{"compound": "a free-standing (0001) film of 6 cation layers cut from wurtzite (P63mc) AlN", "system": "2×2 cell, with 4 × (F⁻ added on the positive face and H⁺ added on the negative face) per 33 Å² cell", "method": "r²SCAN+rVV10", "remark": "not checked against measurements", "mean nearest-neighbor cation–anion distance in cation layer 1 from the polarization's positive face [Å]": 1.962, "mean nearest-neighbor cation–anion distance in cation layer 2 from the polarization's positive face [Å]": 1.894, "mean nearest-neighbor cation–anion distance in cation layer 3 from the polarization's positive face [Å]": 1.893, "mean nearest-neighbor cation–anion distance in cation layer 4 from the polarization's positive face [Å]": 1.893, "mean nearest-neighbor cation–anion distance in cation layer 5 from the polarization's positive face [Å]": 1.894, "mean nearest-neighbor cation–anion distance in cation layer 6 from the polarization's positive face [Å]": 1.881}
{"compound": "amorphous phase of HfO2", "system": "reaction Hf-O + NH3 → Hf-NH2 + H-O of one molecule with one Hf-O bond, at one 2.2 Å bond picked as typical, with the attacked Hf bonded to 6 O, and the leaving O to 4 Hf at angles of 99°, 102° and 105° to the bond, with the molecule beside it, before it reacts", "method": "r²SCAN+rVV10", "remark": "a learned potential made the glass; other bonds change too", "Hf–O distance for the scissile bond (attacked to departing atom) [Å]": 2.20, "distance between the attacked Hf and the N of the molecule [Å]": 4.03, "separation between the incoming molecule's N and the transferred H [Å]": 1.03, "distance between the leaving O and the transferred H [Å]": 5.13}
{"compound": "interstitial H in amorphous InGaZnO4 of low density (4.75 g/cm³)", "system": "mean over sites, Fermi level at the conduction band minimum, against ½H2", "method": "HSE06 (relaxed in HSE06)", "remark": "a learned potential made the glass; not checked against measurements; some of its traps are shallow in r2SCAN, and may ionise in a larger cell", "E_f (q = -1) [eV]": 0.04}
{"compound": "(0001) surface of fluorinated α-Al2O3, 15.3 F atoms/nm²", "system": "ligand transfer F* + Ga(CH3)3 → CH3* + GaF(CH3)2, which hands CH3 to a top Al atom (originally bonded to 3 O and 3 F), 1.37 nm² surface cell", "method": "rev-vdW-DF2//r²SCAN+rVV10", "remark": "r2SCAN+rVV10 missed its lab check on barriers; other bonds change too", "Ea,rev (from the adsorbed products) [eV]": 0.53, "overall barrier including desorption (largest rise from any state to a later one) [eV]": 1.83}
{"compound": "α-quartz SiO2", "space_group": "P3221, #154", "system": "B-on-Si substitution next to a B-on-Si substitution, charge -1, spin 1/2, about C1 symmetry, nucleus: Si with 4 O at 1.59 to 1.63 Å, 3.42 Å from the atom with the most spin", "method": "HSE", "remark": "the isotropic part lacks core polarization", "A_iso(²⁹Si) [MHz]": 2.61, "anisotropic part b of the silicon-29 hyperfine interaction (where A∥ = a + 2b) [MHz]": -0.38}
{"compound": "a-Ga-Zn-O (cation ratio Ga:Zn = 1:2)", "system": "O atom (bonded to 2 Ga and 2 Zn at 1.86 to 2.15 Å), defect-free, melt-quenched sample 2", "method": "HSE06 on r²SCAN geometries", "remark": "such values missed their lab check; a learned potential made the glass", "nuclear quadrupole coupling constant C_Q of ¹⁷O [MHz]": 3.63}
{"compound": "gaseous TaEtCl3", "system": "name: trichloro(ethyl)tantalum", "method": "ωB97M-V//ωB97X-D3(BJ)", "change in cation energy upon geometry optimization from the neutral structure (cation rearranges) [eV]": -0.50}
{"compound": "interstitial H near the interface of amorphous SiO2 on amorphous InGaZnO4", "system": "0.6 Å into the amorphous SiO2 from interface 2, bonded to 1 O at charge +1, bonded to 1 In + 1 Zn at charge -1", "method": "r²SCAN", "remark": "one site in one model; one charge is only metastable; includes a wider rearrangement of the stack; its depth differs with its charge; the same calculation in HSE06 missed its lab check", "defect level (+1/-1) above EV of a-InGaZnO4 [eV]": 2.59}
{"compound": "fluorine substituted for oxygen at the head-to-tail 90° (101) domain boundary in tetragonal PbTiO3", "system": "one defect per 89 Å² of domain wall, in charge state +1, at reduced coordinates (0, 0.5, 0.5) of the nonpolar parent cell", "method": "HSE06 on r²SCAN+rVV10 geometries", "remark": "not checked against measurements; the periodic cell distorts the wall's potential step; uncorrected for its images' field, which can attract the wall", "binding energy of the defect to the domain wall, positive for attraction [eV]": 0.045, "magnitude of the energy change of the defect from one domain to the other [eV]": 0.010}
{"compound": "ruthenium silicide (RuSi)", "space_group": "Pm-3m, #221", "system": "randomly located ruthenium vacancy defects (V_Ru), 24% of Ru sites, equivalent to 11.8 per 100 total lattice sites", "method": "GGA-PBEsol", "density of states at the Fermi level [states/(eV atom)]": 0.28}
{"compound": "zincblende Ge0.5Si0.5", "space_group": "F-43m, #216", "system": "Fe-on-Si substitution", "method": "HSE", "remark": "less sure for a partly filled d or f shell; this method missed its lab check", "(−/0) acceptor level above the valence band [eV]": 0.50, "(−/0) acceptor level below the conduction band [eV]": 0.60}
{"compound": "Zr", "space_group": "P63/mmc", "system": "Zn on Zr's site at the I2 stacking fault on (0001)", "method": "r²SCAN", "remark": "this method missed its lab check", "change in fault energy per 1% of sites, estimated for a dilute random solid solution [mJ/m²]": -10.0}